Calculated properties

amorphous In-Ga-Zn oxide (In:Ga:Zn = 10:1:1), O atom (bonded to 4 In; 3.01 Å from the defect) at an O vacancy (charge +2; the missing O was bonded to 3 In; nearest metals In at 1.7 Å, In at 2.3 Å, In at 2.4 Å, In at 3.1 Å and In at 3.3 Å); r²SCAN (remark: not checked against measurements; a learned potential made the glass; includes a lasting rearrangement of the glass; without the cell's charged background, about 0.2 eV higher per unit of positive charge; with the core hole its sign may differ); initial-state O 1s core-level binding energy shift relative to the O average in the defect-free film 0.74 eV; initial-state chemical shift of the O 1s XPS binding energy from the same atom's defect-free value -0.29 eV
O vacancy in amorphous In–Ga–Zn–O with a cation ratio In:Ga:Zn of 1:1:4, mean over samples; DD-PBE0 (remark: a learned potential made the glass; not checked against measurements); macroscopic migration barrier, highest saddle on the easiest long-range path minus deepest-site energy, q = +2 1.61 eV
gas-phase reaction Y(NMe2)3 + NH3 → Y(NH2)(NMe2)2 + HNMe2; ωB97M(2)//PBE0-D3(BJ) (remark: not checked against measurements); enthalpy change of the reaction at 298 K -2.9 kJ mol⁻¹
Σ5 (11 7 0)/(13 1 0)[001] asymmetric tilt grain boundary in bcc Mo; r²SCAN (remark: not checked against measurements); W_sep (to plain, relaxed crystal faces) 4.71 J/m2; work of separation of the perfect crystal along the grain boundary planes 6.80 J/m2
interstitial N at the (211) twin boundary in θ-CuAl2, 1.36 solute atoms per nm²; r²SCAN (remark: may include another fault beside the boundary); smallest distance between an nitrogen atom and any aluminum atom 1.85 Å; change in grain boundary normal expansion with respect to the clean boundary 0.06 Å
clean monoclinic HfO₂(-111) surface, one impact of a neutral 35 eV Ar atom, incident along the normal, aimed at a point 0.1 Å from the middle of the widest gap between the top atoms, on a line that passes 0.30 Å from O 2.0 Å below the top and 1.78 Å from Hf 1.5 Å below the top, slab at 0 K, at the moment of the greatest force on the projectile; r²SCAN (remark: not checked against measurements; one trajectory, not a mean); potential energy with respect to the substrate at rest and the projectile at infinite separation 17.42 eV
In-Ga-Zn oxide (amorphous, 1:2:1 metal atomic ratio), O atom (neighbours In at 2.07 Å (which has 5 O), In at 2.09 Å (5 O), In at 2.24 Å (5 O); 3.09 Å from the defect) at an O vacancy holding two H (charge +1; as H2; the missing O was bonded to 2 In, 1 Ga and 1 Zn; nearest metals Zn at 2.3 Å, In at 2.3 Å, In at 2.5 Å, Ga at 2.5 Å and In at 3.3 Å); r²SCAN (remark: not checked against measurements; a learned potential made the glass; this form is never the stable one in HSE06); ¹⁷O isotropic hyperfine coupling constant -21.3 MHz; smallest-magnitude ¹⁷O A-tensor principal component -13.1 MHz; ¹⁷O hyperfine principal value (intermediate in magnitude) -13.4 MHz; largest-magnitude principal component of the oxygen-17 hyperfine interaction -37.4 MHz
*MoOBr₂ → *MoBr₂ + *O on Mo₃Si(110) (Si-terminated); rev-vdW-DF2 (remark: this method missed its lab check); ETS − EIS, with the adsorbed reactant as initial state 0.60 eV
OH-terminated amorphous SiO₂ (4.1 OH nm⁻²), reaction [C2H3O2]* + Ru(acac)3 → acac* + [C2H3O2]Ru(acac)2 (Ru(acac)3 = tris(acetylacetonato)ruthenium) at a full inhibitor layer of acetic acid (bound by AcOH + OH* → C2H3O2* + H2O; 3.4 per nm²), 1.45 nm² cell, gas at 10 Pa; transition-state theory on HSE06-D3(BJ)//r2SCAN+rVV10 (remark: not checked against measurements; crowded by its periodic images; from a constrained structure, not a true saddle; one patch of a glass that a learned potential made; the slab has a lower form; with estimated vibrations); log10 of the first-order rate constant for reaction of the adsorbed species, in s⁻¹, at 250 °C -14.7
clean Ru(0001) surface, inhibitor layer of CF3COOH (bound by CF3COOH → C2O2F3* + ½ H2), 1.57 nm² cell, 0.6 molecules per nm²; r2SCAN+rVV10; mean d_O-Ru at the adsorbate-surface interface 2.11 Å; mean Q_Bader of a molecule's largest adsorbed fragment -0.67 e; change in surface dipole moment per simulation cell from the uninhibited surface (positive when its positive end faces outward) -0.18 e Å
orthorhombic barium aluminum silicide (BaAl₂Si₂) (space group Pnma, #62), r2SCAN structure, axes b < a < c; PBEsol; average Fermi velocity 4.50 ×10⁵ m/s
reaction Rh(C2H4)2(acac)(g) + 8 N2O(g) → Rh(s) + 2 C2H4(g) + 5 CO2(g) + 7/2 H2(g) + 8 N2(g), acac: acetylacetonate; CCSD(T) with measured sublimation enthalpies; heat of reaction at 298 K (ΔH) -23.74 eV
amorphous Al2O3 with 7.2 OH per nm², reaction O-H* + Mo(NtBu)2(NMe2)2 → O-Mo(NtBu)2(NMe2)* + HNMe2 (Mo(NtBu)2(NMe2)2 = bis(tert-butylimido)bis(dimethylamido)molybdenum) at a full inhibitor layer of (dimethylamino)trimethylsilane (bound by SiMe3(NMe2) + H* → SiC3H9* + C2H7N; 2.7 per nm²), less one molecule per cell,, 1.11 nm² cell; ωB97M-V//r2SCAN+rVV10 (remark: not checked against measurements; from a constrained structure, not a true saddle; one patch of a glass that a learned potential made; the slab has a lower form; the true top may be higher); ΔETS (vs. separated reactants) -0.51 eV; inhibitor-induced shift in transition-state energy (inhibited minus uninhibited surface, each at its best site) 0.74 eV
C dangling bond (three Si back bonds) near the interface of SiO₂ with the polar faces of 4H-SiC, 0.8 Å into the 4H-SiC from interface 2, the C face, (000-1), of 4H-SiC against SiO2, total charge 0, reaction: C• + HF → C-F + H; HISS (remark: one path at one site in one model; not checked against measurements); energy barrier from the initial state to the transition state 2.89 eV; energy of the transition state relative to the final state 1.28 eV; EFS − EIS 1.62 eV
Al,Y-codoped polar orthorhombic (Pca2_1) ZrO₂ with Al on 3.12% and Y on 3.12% of the cation sites and compensating vacancies on 1.56% of the O sites, stress-free, one quasi-random Zr30AlYO63 cell, uniform polarization reversal through the tetragonal structure; LDA (remark: not checked against measurements); polarization reversal barrier 22.4 meV per formula unit; reaction energy of polarization switching, E_final − E_initial, without dopant rearrangement 7.5 meV per formula unit; spontaneous polarisation along c, taken as half the switched charge 49.5 μC cm⁻²
gas-phase reaction Mo(cyclo[CH2CHCHCHCHCHCH])(CO)2 + Si(NH2)4 → MoH(cyclo[CH2CHCHCHCHCHCH])(NHSi(NH2)3)(CO)2, second reactant: a molecular model of an amino group; surface modeled: silicon nitride; PBE0-D3(BJ)//ωB97X-D3(BJ) (remark: not checked against measurements); activation enthalpy ΔH‡ at 298 K for the singlet pathway from isolated reactants 15.1 kJ mol⁻¹
halite-structured Al₀.₇₅Sc₀.₂₅N with a cation-site Zn occupancy of 18.8% and compensating nitrogen vacancies making up 6.25% of the N sublattice, stress-free, one quasi-random Al27Sc12Zn9N45 cell; r²SCAN (remark: the same calculation in r2SCAN+rVV10 missed its lab check); energy difference from the wurtzite phase, E − E_wurtzite 129.4 meV per formula unit
MoF₄* → MoF₃* + F* on the Si-terminated (10-11) surface of hexagonal MoSi₂; harmonic transition-state theory on optB88-vdW//rev-vdW-DF2 (remark: the same calculation in rev-vdW-DF2 missed its lab check on barriers; the surface itself rearranges; a bond is so stretched that an adsorbate may be little more than its pieces); 300 °C reverse rate constant per site at unit coverages, log10(k/s⁻¹) -1.9
tetragonal (P42/nmc) Hf0.5Zr0.5O2 with Zn on 3.12% of the cation sites and compensating vacancies on 1.56% of the O sites, clamped to the polar phase's (111) plane at 0% biaxial strain, in its own lowest orientation, one quasi-random Zr16Hf15ZnO63 cell; r²SCAN (remark: not checked against measurements); smallest of the three pseudocubic lattice parameters 5.084 Å; intermediate pseudocubic lattice parameter 5.085 Å; longest edge of the pseudocubic cell 5.213 Å
bare Co(0001), full inhibitor layer of ethanol (bound by EtOH → C2H5O* + ½ H2), 1.47 nm² cell, 5.4 molecules per nm²; r2SCAN+rVV10; mean d_O-Co at the adsorbate-surface interface 2.00 Å; mean Q_Bader of a molecule's largest adsorbed fragment -0.63 e; change in surface dipole moment per simulation cell from the uninhibited surface (positive when its positive end faces outward) 1.80 e Å
the product complex of the gas-phase silylation MoCp(CO)2(NO) + SiH4 → Mo(SiH3)(CO)2(NO) + CpH, singlet; ωB97X-D3(BJ); Mo–C distance (bond broken in the reaction) 2.27 Å; Mayer bond order (MBO) of the Mo–C bond cleaved during the reaction 2.07; H–Si distance (bond broken in the reaction) 2.98 Å; Mayer bond order (MBO) of the H–Si bond cleaved during the reaction 0.00; Mo-Si bond distance (bond that forms during the reaction) 2.55 Å; Mayer bond order (MBO) of the Mo–Si bond created during the reaction 0.66
monoclinic ZrO₂ (P21/c) alloyed with Ce at 3.12% of the metal sites, stress-free, one quasi-random Zr31CeO64 cell; r2SCAN+rVV10 (remark: not checked against measurements); Hill-averaged bulk modulus 163 GPa; VRH shear modulus 91 GPa
ion-pair production in the gas phase (e + ZrF₂(OH)₂ → ZrF(OH)₂⁺ + F⁻ + e); ωB97M-V//ωB97X-D3(BJ) (remark: not checked against measurements); thermodynamic threshold energy at 0 K 10.16 eV
a shorted capacitor of tetragonal (P4mm) PbTiO3 (001) between Pt(001) electrodes, 17 cation planes thick, ending in TiO2, fcc Pt strained to fit the film, abrupt single-domain model, with Sn in place of all the outermost cations at its top interface; LDA on r2SCAN+rVV10 geometries (remark: not checked against measurements; carriers spilled into the film in r2SCAN+rVV10, so barriers and fields reflect a pinned band edge, not the interface); up-minus-down polarization difference in n-type SBH, averaged over both electrodes 1.06 eV
Cu2O(100) with 5.6 bridging OH per nm² (a model of copper's native oxide), H2O adsorbed on a full inhibitor layer of acetic acid (bound by AcOH + OH* → C2H3O2* + H2O; 5.6 per nm²), 1.43 nm² cell, gas at 10 Pa; transition-state theory on rev-vdW-DF2//r2SCAN+rVV10 (remark: r2SCAN+rVV10 missed its lab check on layers' densities and losses; the reference surface relaxed to a lower form); base-10 logarithm of the equilibrium fractional coverage of the intact adsorbate at 250 °C, without reactions -9.7
a-HfO₂/ML-MoS₂, O atom (bonded to 1 O at 1.44 Å and 3 Hf at 2.29 to 2.32 Å; 1.4 Å from the defect's centre; 3.2 Å into the amorphous HfO2 from the interface) at an O dangling bond (backed by one Hf) (charge +1; 2.4 Å into the amorphous HfO2 from the interface) in a stack; HSE06 ΔSCF on HSE06+D3(BJ) geometries (remark: atoms' shifts narrowly missed their lab check; one small model of the interface; atoms move off their sites); oxygen 1s binding energy minus its average over the interior of the amorphous HfO₂ lacking the defect 2.80 eV
TiN(001)/amorphous HfO₂/TiN(001), N atom (bonded to 6 Ti at 2.11 to 2.13 Å; 4.2 Å into the electrode from the electrode's outer plane) in a stack; r²SCAN (remark: one small model of the interface; the stack has a lower, rebuilt form); q_Bader(N) in the ground state -1.82 e
interstitial O in amorphous In-Zn-O with an In/Zn atomic ratio of 1/3, at a site where it rests at charge 0 as a peroxide ion, with O bonded to Zn at 1.99 Å, In at 2.20 Å, In at 2.52 Å, and O bonded to Zn at 1.95 Å, In at 2.14 Å; DD-PBE0 (remark: a learned potential made the glass; not checked against measurements, and a related check on crystals missed; one site in one model); E_CBM - E(2-/0) 0.72 eV; E(2-/0) - E_VBM 2.13 eV
one Ru atom on free-standing pristine monolayer 1H-WSe2, at the transition state for passing through; r2SCAN+rVV10; atom–sheet distance, measured from the sheet's mid-plane 0.84 Å; QB(Ru) 0.05 e; Hirshfeld spin population of Ru, N↑ − N↓ 0.00 μB; total magnetic moment 0 μB; shortest Ru–Se distance d_min 2.36 Å; shortest Ru–W distance d_min 2.38 Å
wurtzite GaN with Gd on 16.7% of the cation sites, (0001) film at -1% biaxial strain, one quasi-random Ga40Gd8N48 cell, single domain; PBEsol (remark: not checked against measurements); e33 0.97 C m⁻²; e31 -0.59 C m⁻²; e15 -0.40 C m⁻²; e31,f -0.97 C m⁻²
gaseous SiMe2(OMe)2, name: dimethoxydimethylsilane; ωB97M-V without VV10//ωB97X-D3(BJ); μ_tot 0.30 D
gas-phase dissociation GaMe2(OSiH3) → GaMe2 + SiH3O; ωB97M-V//ωB97X-D3(BJ) (remark: not checked against measurements); bond dissociation energy D_0 4.88 eV